Calculated properties

L10 AgSbTe2 was studied in r²SCAN+rVV10, where its D_calc equals 7.26 g/cm3, its decomposition energy ΔE_d (compound minus competing phases) equals 67 meV atom⁻¹, its E_coh per atom equals 2.79 eV atom⁻¹ and its density of states at the Fermi energy equals 0.35 per eV per atom. Measurements on AgSbTe2 (Fm-3m) find a density of 7.12 g/cm³ (composition possibly Ag19Sb29Te52).
Within r2SCAN, NaAcS2 (space group R-3m) is found to have a D_calc of 4.75 g/cm3, a decomposition energy ΔE_d (compound minus competing phases) of 8 meV atom⁻¹ and an E_coh per atom of 4.73 eV atom⁻¹.
Within r²SCAN+rVV10, MoTi2Te2S4 (space group P2_1/m) is found to have a D_calc of 4.92 g/cm3, a decomposition energy ΔE_d (compound minus competing phases) of 45 meV atom⁻¹, an E_coh per atom of 4.78 eV atom⁻¹ and a density of states at the Fermi energy of 0.21 per eV per atom.
MnFeCo3Si (space group P3m1) was studied in r2SCAN, where its D_calc equals 7.86 g/cm3, its decomposition energy ΔE_d (compound minus competing phases) equals 28 meV atom⁻¹, its E_coh per atom equals 4.83 eV atom⁻¹ and its density of states at the Fermi energy equals 0.22 per eV per atom.
Co2TaAl (space group Fm-3m) was studied in r2SCAN, where its D_calc equals 10.45 g/cm3, its decomposition energy ΔE_d (compound minus competing phases) equals -103 meV atom⁻¹, its E_coh per atom equals 5.73 eV atom⁻¹ and its density of states at the Fermi energy equals 0.19 per eV per atom.
Within r2SCAN, Tl2Hf4N3 (space group R-3m) is found to have a D_calc of 13.68 g/cm3, a decomposition energy ΔE_d (compound minus competing phases) of 80 meV atom⁻¹, an E_coh per atom of 6.13 eV atom⁻¹ and a density of states at the Fermi energy of 0.27 per eV per atom.
Within optB86b-vdW, cubic MoF6 is found to have a D_calc of 2.67 g/cm3 and a decomposition energy ΔE_d (compound minus competing phases) of 35 meV atom⁻¹. When it is measured, the density is 2.88 g/cm³ (body-centred cubic, 278 K).
Within r²SCAN+U, orthorhombic perovskite CrScO3 is found to have a D_calc of 4.83 g/cm3 and a decomposition energy ΔE_d (compound minus competing phases) of 23 meV atom⁻¹.
Within r2SCAN, HfZr2N2Te (space group P63/mmc) is found to have a D_calc of 9.34 g/cm3, a decomposition energy ΔE_d (compound minus competing phases) of 241 meV atom⁻¹, an E_coh per atom of 6.35 eV atom⁻¹ and a density of states at the Fermi energy of 0.22 per eV per atom.
BeV2O6 (space group I41/acd) was studied in r2SCAN, where its D_calc equals 2.34 g/cm3 and its E_coh per atom equals 5.93 eV atom⁻¹.
Within r2SCAN, Sn6Fe6Sc (space group P6/mmm) is found to have a D_calc of 8.16 g/cm3, a decomposition energy ΔE_d (compound minus competing phases) of 51 meV atom⁻¹, an E_coh per atom of 4.03 eV atom⁻¹ and a density of states at the Fermi energy of 0.45 per eV per atom.
Ca4AlTaO8 (space group P21/c) was studied in r2SCAN, where its D_calc equals 4.78 g/cm3, its decomposition energy ΔE_d (compound minus competing phases) equals 36 meV atom⁻¹ and its E_coh per atom equals 6.33 eV atom⁻¹.
Al2Fe6Zr3Hf (space group Cm) was studied in r2SCAN, where its D_calc equals 7.50 g/cm3, its decomposition energy ΔE_d (compound minus competing phases) equals 35 meV atom⁻¹, its E_coh per atom equals 5.17 eV atom⁻¹ and its density of states at the Fermi energy equals 0.68 per eV per atom.
Within r2SCAN, Sn2AlMn4Sb2 (space group P2/m) is found to have a D_calc of 6.55 g/cm3, a decomposition energy ΔE_d (compound minus competing phases) of 130 meV atom⁻¹, an E_coh per atom of 3.18 eV atom⁻¹ and a density of states at the Fermi energy of 0.45 per eV per atom.
Nb5HfSc6O24 (space group P-1) was studied in r2SCAN, where its D_calc equals 5.09 g/cm3 and its decomposition energy ΔE_d (compound minus competing phases) equals 38 meV atom⁻¹.
Within r2SCAN, Zn2TiGeN4 (space group I-4) is found to have a D_calc of 5.44 g/cm3 and a decomposition energy ΔE_d (compound minus competing phases) of 26 meV atom⁻¹.
Within r²SCAN+rVV10, In2Pr9As8 (space group R-3m) is found to have a D_calc of 6.44 g/cm3 and a density of states at the Fermi energy of 0.188 per eV per atom.
Within r²SCAN+rVV10, TiInSc7Mg2Te14Se2 (space group R3m) is found to have a D_calc of 5.01 g/cm3, a decomposition energy ΔE_d (compound minus competing phases) of 50 meV atom⁻¹ and an E_coh per atom of 4.22 eV atom⁻¹.
Within r²SCAN+rVV10, NiK2C2 (space group P-3m1) is found to have a D_calc of 2.45 g/cm3, a decomposition energy ΔE_d (compound minus competing phases) of 101 meV atom⁻¹ and an E_coh per atom of 4.35 eV atom⁻¹.
Al3Li3K6Sb2As4 (space group Ibam) was studied in r²SCAN+rVV10, where its D_calc equals 3.10 g/cm3, its decomposition energy ΔE_d (compound minus competing phases) equals 9 meV atom⁻¹ and its E_coh per atom equals 2.94 eV atom⁻¹.
Within r2SCAN, In4ZnAs4Te (space group Cc) is found to have a D_calc of 5.55 g/cm3, a decomposition energy ΔE_d (compound minus competing phases) of 36 meV atom⁻¹ and an E_coh per atom of 2.87 eV atom⁻¹.
Y4ON3 (space group R-3m) was studied in r²SCAN+rVV10, where its D_calc equals 5.99 g/cm3, its decomposition energy ΔE_d (compound minus competing phases) equals 12 meV atom⁻¹, its E_coh per atom equals 6.70 eV atom⁻¹ and its density of states at the Fermi energy equals 0.16 per eV per atom.
Within r2SCAN, Ni5Ge3 (space group R-3m) is found to have a D_calc of 8.09 g/cm3, a decomposition energy ΔE_d (compound minus competing phases) of 164 meV atom⁻¹, an E_coh per atom of 4.47 eV atom⁻¹ and a density of states at the Fermi energy of 0.63 per eV per atom.
MoTa2BSb (space group Cmcm) was studied in r²SCAN+rVV10, where its D_calc equals 11.28 g/cm3, its decomposition energy ΔE_d (compound minus competing phases) equals 229 meV atom⁻¹, its E_coh per atom equals 6.57 eV atom⁻¹ and its density of states at the Fermi energy equals 0.30 per eV per atom.
ordered Mg0.5Zn0.5Se (space group Pna2_1) was studied in r²SCAN+rVV10, where its D_calc equals 4.24 g/cm3, its decomposition energy ΔE_d (compound minus competing phases) equals 24 meV atom⁻¹ and its E_coh per atom equals 3.35 eV atom⁻¹.
Within r²SCAN+rVV10, Pb8Tb18RuI18 (space group P-3m1) is found to have a D_calc of 7.29 g/cm3, a decomposition energy ΔE_d (compound minus competing phases) of 18 meV atom⁻¹ and a density of states at the Fermi energy of 0.21 per eV per atom.
NbTi3LaN5 (space group Pmmn) was studied in r2SCAN, where its D_calc equals 6.50 g/cm3, its decomposition energy ΔE_d (compound minus competing phases) equals 114 meV atom⁻¹, its E_coh per atom equals 6.47 eV atom⁻¹ and its density of states at the Fermi energy equals 0.37 per eV per atom.
Within r2SCAN, CuGeB6 (space group Cmce) is found to have a D_calc of 4.54 g/cm3, a decomposition energy ΔE_d (compound minus competing phases) of 87 meV atom⁻¹ and an E_coh per atom of 5.51 eV atom⁻¹.
Within r²SCAN+rVV10, GeSi4H2Br (space group C2/m) is found to have a D_calc of 2.71 g/cm3 and an E_coh per atom of 3.77 eV atom⁻¹.
Within r2SCAN, Zn2Ir4NiMg (space group Pmn2_1) is found to have a D_calc of 14.89 g/cm3, a decomposition energy ΔE_d (compound minus competing phases) of 73 meV atom⁻¹, an E_coh per atom of 4.92 eV atom⁻¹ and a density of states at the Fermi energy of 0.61 per eV per atom.
Within r2SCAN, K2ZnP2O7 (space group P42/mnm) is found to have a D_calc of 3.02 g/cm3 and an E_coh per atom of 4.87 eV atom⁻¹.
Within r2SCAN, WHf15C16 (space group Im-3m) is found to have a D_calc of 12.87 g/cm3, a decomposition energy ΔE_d (compound minus competing phases) of 10 meV atom⁻¹, an E_coh per atom of 8.06 eV atom⁻¹ and a density of states at the Fermi energy of 0.15 per eV per atom.